Computed values

Ta substituting for Zr adjacent to Cl substituting for O in monoclinic O2Zr (charge -1, spin 1/2, on the O site with 3 Zr at a mean 2.09 Å, about C1 symmetry, nucleus: Zr with 6 O at 2.03 to 2.26 Å and 1 Cl at 2.60 Å, 3.64 Å from the atom with the most spin) was studied in DD-PBE0 on HSE06 geometries (remark: not checked against measurements; this charge is never the stable one; the sign means little, as η is near 1), where its quadrupolar coupling constant of ⁹¹Zr equals 35.9 MHz.